DFT results

Calculations on gaseous SeBr⁺ (triplet, cation of: selenium monobromide) with ωB97X-D3(BJ) yield a Hirshfeld charge q(Se) of 0.62 e, a Hirshfeld charge q(Br) of 0.38 e, a Hirshfeld ρs(Se) of 1.52 and a Hirshfeld ρs(Br) of 0.48.
With HSE06 hybrid DFT, we obtain for W vacancy (V_W) in an unsupported 2H-WSe₂ monolayer (remark: the spin is unsure; such sites, shapes and spins missed their lab check) a total magnetic moment (spin only) in charge state +1 of 3 μ_B, a total magnetic moment (spin only) in charge state 0 of 0.0 μ_B and a total magnetic moment (spin only) in charge state -1 of 3 μ_B.
Calculations on bis(ethylcyclopentadienyl)ruthenium adsorbed on a full inhibitor layer of 3-hexyne (bound by hexyne → C6H9* + ½ H2; 2.8 per nm²), less one molecule per cell, on bare TiN(100) (1.78 nm² cell, gas at 10 Pa) with transition-state theory on rev-vdW-DF2//r2SCAN+rVV10 (remark: not checked against measurements; its electronic state is in doubt; with estimated vibrations) yield a log10 θeq of the intact molecule at 250 °C, neglecting reactions of -6.5.
With harmonic transition-state theory on RPBE//rev-vdW-DF2, we obtain for the decomposition SiHI₂* → SiI₂* + H* over MnP-structured RhSi (011), Si termination, axes b < a < c a log10 of the rate constant of the forward reaction in s⁻¹ at 200 °C of 10.2, a log10 of the rate constant of the forward reaction in s⁻¹ at 300 °C of 10.7, a log10 of the rate constant of the forward reaction in s⁻¹ at 400 °C of 11.2 and a log10 of the reverse rate constant in s⁻¹ at 300 °C, per site at unit coverages of 9.1.
Calculations on the oxidation of the Si–Si bond in the silicon cluster model Si(OH)₃-SiH₃ by HO₂⁻ in aqueous solution (1 further explicit water, etchant at 1 mol/L, multistep oxidation) with ωB97M-V/SMD//B3LYP-D4 (remark: this method missed its lab check; with so few waters the separated reactants lie too high, so the etchant seems too reactive) yield an electronic part (gas phase) of the Gibbs activation barrier at 25 °C of 38.1 kJ/mol, a solvation contribution to the Gibbs free energy of activation (implicit solvent, 25 °C) of -7.4 kJ/mol, a ZPE contribution to ΔG‡ at 25 °C of -4.7 kJ/mol, a thermal enthalpy contribution to ΔG‡ at 25 °C of -1.1 kJ/mol and an entropy term (-TΔS) of the free energy barrier at 25 °C of 3.8 kJ/mol.
With HSE06 hybrid DFT, we obtain for polar orthorhombic Hf₀.₅Zr₀.₅O₂ with Ce substituting for 18.8% of the cations (σ = 0, Hf₁₃Zr₁₃Ce₆O₆₄ SQS (one configuration), monodomain, direction 1 = longest axis, direction 3 = +P defined from the fluorite structure) (remark: not checked against measurements) a stiffness tensor element c11 of 322 GPa, a stiffness tensor element c22 of 402 GPa, a stiffness tensor element c33 of 397 GPa, a stiffness tensor element c23 of 142 GPa, a stiffness tensor element c13 of 107 GPa and a stiffness tensor element c12 of 135 GPa.
Calculations on polar orthorhombic (Pca21) HfO2 with Gd on 12.5% of the cation sites and compensating vacancies on 3.12% of the O sites (stress-free, one quasi-random Hf28Gd4O62 cell, uniform polarization reversal with the polar and spacer layers swapping roles) with HSE06 on r2SCAN+rVV10 geometries (remark: not checked against measurements) yield a polarization reversal barrier of 46.9 meV per formula unit.
Calculations on hcp Ru (202̄1)[12̄10] symmetric tilt grain boundary containing Cu (solute concentration at the boundary of 1 atom/0.72 nm²) with r2SCAN meta-GGA (remark: only its sign was checked against measurements; the host has moments that may be an artifact) yield a Rice-Wang change in cleavage work per impurity atom (negative when embrittling), impurity at its minimum-energy site on either cleaved surface of -0.63 eV and an areal change in separation energy caused by the solute, for the most favorable site on either fracture surface of -0.14 J m⁻².